Formula	System	Method	Remark	Net Ni growth per cycle (300 °C) [atoms/nm²]	Net Ni growth per cycle (400 °C) [atoms/nm²]
thermal ALD of Ni on Ni(111) from NiCp(NO), then H2	doses: 10 Pa for 2 s then 100 Pa for 10 s, with 5 s purges	a mean-field microkinetic model on r²SCAN+rVV10//rev-vdW-DF2 (worse than guessing on published processes)	this model missed its lab check; the model has no sink for the precursor's carbon, so any that stays limits growth; self-limited growth	4.7	3.6